Within RPBE ΔSCF on r2SCAN+rVV10 geometries, a Si atom (bonded to 3 C and N; one of 2 alike) of intact adsorbed SiMe3(NHSiMe3) on pristine NiSi(010) in the Pnma setting with b as the smallest lattice parameter (0.44 nm⁻² coverage) (remark: its lab check passed, but had no case like this; the thin slab distorts; the surface is metastable, as it has a lower form; at best metastable, as a reacted form is lower) is found to have a core-level Si 2p3/2 binding energy (from the Fermi level, calibrated to one measured line) of 101.62 eV and a core-level Si 2p3/2 binding-energy shift (relative to the substrate's own line) of 1.94 eV.

A surface Si atom (bonded to H and 2 Si, and to F of the adsorbate; 0.1 Å above the adsorbate-free surface's top heavy atom) beside adsorbed atomic F on Si(100)-(2×1):H with H–Si–Si–H dimers (0.85 nm⁻² coverage) was studied in HSE06 ΔSCF on r2SCAN+rVV10 geometries (remark: its lab check passed, but had no case like this; a bond of the surface opens), where its core-level Si 2p3/2 binding energy (from the vacuum level of the adsorbate-free surface, calibrated to one measured line) equals 105.29 eV and its core-level Si 2p3/2 binding-energy shift (relative to the substrate's own line) equals 1.37 eV.

A Si atom (in a molecule with no bond to the surface; bonded to 2 H and 2 N) of intact adsorbed SiH2(NEt2)2 on hydroxylated (0001) surface of α-Al2O3 with a bridging OH density of 15.3 nm⁻² (0.73 nm⁻² coverage) was studied in r2SCAN ΔSCF on r2SCAN+rVV10 geometries (remark: its lab check passed, but had no case like this), where its core-level Si 2p3/2 binding energy (from the vacuum level of the adsorbate-free surface, calibrated to one measured line) equals 105.34 eV.

Within HSE06 ΔSCF on r2SCAN+rVV10 geometries, a surface Si atom (bonded to 3 C, and to Cl of the adsorbate; 0.1 Å below the adsorbate-free surface's top heavy atom) beside reacted SiMe3Cl (split into C2H6ClSi (on C and Si) and CH3 (on Si)) on adsorbate-free 4H-SiC(11-20) surface (0.93 nm⁻² coverage) (remark: its lab check passed, but had no case like this; other products may be lower) is found to have a core-level Si 2p3/2 binding energy (from the vacuum level of the adsorbate-free surface, calibrated to one measured line) of 105.93 eV and a core-level Si 2p3/2 binding-energy shift (relative to the substrate's own line) of 0.37 eV.

Within r2SCAN ΔSCF on r2SCAN+rVV10 geometries, a surface Si atom (bonded to 3 N, and to O of the adsorbate; 1.8 Å below the adsorbate-free surface's top heavy atom) beside reacted 2,2,6,6-tetramethyl-3,5-heptanedione (enol) (inserted into a surface Si-N bond) on amorphous Si3N4 (NH2: 4.3 nm⁻², NH: 4.3 nm⁻²) (0.43 nm⁻² coverage) (remark: its lab check passed, but had no case like this; one small patch, and a learned potential made the glass; the surface is metastable, as it has a lower form; other products may be lower) is found to have a core-level Si 2p3/2 binding energy (from the vacuum level of the adsorbate-free surface, calibrated to one measured line) of 105.59 eV, a core-level Si 2p3/2 binding-energy shift (relative to the substrate's own line) of 0.36 eV, an initial-state part of the Si 2p3/2 shift (relative to the substrate's own line) of 0.29 eV and a final-state (screening) part of the Si 2p3/2 shift (relative to the substrate's own line) of 0.07 eV.

Within PBEsol ΔSCF on r2SCAN+rVV10 geometries, a Si atom (bonded to 3 Cl and Si; one of 2 alike) of intact adsorbed Si2Cl6 on bare W(110) (coverage 0.88 per nm²) (remark: its lab check passed, but had no case like this; at best metastable, as a reacted form is lower) is found to have a core-level Si 2p3/2 binding energy (from the Fermi level, calibrated to one measured line) of 102.41 eV.

A Si atom (in C3H9O4Si; bonded to H and 2 O, and to O of the surface) of the adsorbed product of the step O-SiHMe(OEt)* + O3 → O-SiH(OEt)(OOOMe)* (earlier: SiHMe(OEt)2 binds at O-H and loses OEt as EtOH) on α-cristobalite SiO2(101) surface with 4.9 single silanol groups per nm² (0.61 nm⁻² coverage) was studied in PBEsol ΔSCF on r2SCAN+rVV10 geometries (remark: its lab check passed, but had no case like this; the product may have lower forms), where its core-level Si 2p3/2 binding energy (from the vacuum level of the adsorbate-free surface, calibrated to one measured line) equals 107.85 eV and its core-level Si 2p3/2 binding-energy shift (relative to the substrate's own line) equals -0.55 eV.

A Si atom (in a molecule with no bond to the surface; bonded to 2 N and 2 C) of intact adsorbed SiMe2(NMe2)2 on Ru(0001) with 1 ML of H in fcc sites (0.99 nm⁻² coverage) was studied in PBEsol ΔSCF on r2SCAN+rVV10 geometries (remark: its lab check passed, but had no case like this; at best metastable, as a reacted form is lower; the hole is probably overscreened in this small cell), where its core-level Si 2p3/2 binding energy (from the Fermi level, calibrated to one measured line) equals 100.66 eV.

A Si atom (in SiH3; bonded to 3 H, and to O of the surface) of the adsorbed product of the step O-H* + SiH3(NiPr2) → O-SiH3* + HNiPr2 on hydroxylated rutile SnO2(110), 4.7 OH_t and 4.7 OH_b per nm² (0.78 nm⁻² coverage) was studied in HSE06 ΔSCF on r2SCAN+rVV10 geometries (remark: its lab check passed, but had no case like this; the product may have lower forms), where its core-level Si 2p3/2 binding energy (from the vacuum level of the adsorbate-free surface, calibrated to one measured line) equals 106.16 eV.

Within r2SCAN ΔSCF on r2SCAN+rVV10 geometries, a Si atom (in SiH3; bonded to 3 H, and to 2 Ti of the surface) of the adsorbed product of the step Si2H6 → SiH3* + SiH3* on bare TiN(100) surface (0.86 nm⁻² coverage) (remark: its lab check passed, but had no case like this; the product may have lower forms) is found to have a core-level Si 2p3/2 binding energy (from the Fermi level, calibrated to one measured line) of 99.94 eV.

A Si atom (bonded to 2 H and 2 I) of intact adsorbed SiH2I2 on bare Co(0001) (coverage 1.19 per nm²) was studied in PBEsol ΔSCF on r2SCAN+rVV10 geometries (remark: its lab check passed, but had no case like this; at best metastable, as a reacted form is lower), where its core-level Si 2p3/2 binding energy (from the Fermi level, calibrated to one measured line) equals 100.66 eV.

A surface Si atom (bonded to O, Si and Ge, and to Cl of the adsorbate; 1.5 Å below the adsorbate-free surface's top heavy atom) beside reacted Cl2 (split into Cl (on Ge) and Cl (on Si)) on Si0.5Ge0.5(100) with OH and H coadsorbed at the Si and Ge sites, respectively, of every dimer, on alternate sides of the row (0.82 nm⁻² coverage) was studied in HSE06 ΔSCF on r2SCAN+rVV10 geometries (remark: one random arrangement of the alloy; other products may be lower), where its core-level Si 2p3/2 binding energy (from the vacuum level of the adsorbate-free surface, calibrated to one measured line) equals 105.45 eV and its core-level Si 2p3/2 binding-energy shift (relative to the substrate's own line) equals 1.71 eV.

Within r2SCAN ΔSCF on r2SCAN+rVV10 geometries, a Si atom (bonded to 3 H and N; one of 3 alike) of intact adsorbed trisilylamine on bare Ge(100), with buckled dimers (p(2×2)) (coverage 0.78 per nm²) (remark: its lab check passed, but had no case like this; at best metastable, as a reacted form is lower) is found to have a core-level Si 2p3/2 binding energy (from the vacuum level of the adsorbate-free surface, calibrated to one measured line) of 106.44 eV.

A Si atom (in SiH; bonded to H, and to 3 Pd of the surface) of the adsorbed product of the step SiH4 → SiH3* + H* on clean Pd(111) surface (0.95 nm⁻² coverage) was studied in r2SCAN ΔSCF on r2SCAN+rVV10 geometries (remark: its lab check passed, but had no case like this; the product may have lower forms), where its core-level Si 2p3/2 binding energy (from the Fermi level, calibrated to one measured line) equals 99.85 eV.

Within PBEsol ΔSCF on r2SCAN+rVV10 geometries, a Si atom (bonded to 4 Cl, and to 2 N of the surface) of intact adsorbed SiCl4 on AlN(10-10), with one NH2 on each top Al and one H on each top N (coverage 1.08 per nm²) (remark: its lab check passed, but had no case like this) is found to have a core-level Si 2p3/2 binding energy (from the vacuum level of the adsorbate-free surface, calibrated to one measured line) of 106.47 eV.

A Si atom (in C4H13N2Si; bonded to H and 2 N, and to O of the surface) of the adsorbed product of the step SiH(NMe2)3 → SiH(NMe2)2* + NMe2* on bare w-ZnO(10-10) (0.75 nm⁻² coverage) was studied in HSE06 ΔSCF on r2SCAN+rVV10 geometries (remark: its lab check passed, but had no case like this; the product may have lower forms), where its core-level Si 2p3/2 binding energy (from the vacuum level of the adsorbate-free surface, calibrated to one measured line) equals 107.30 eV.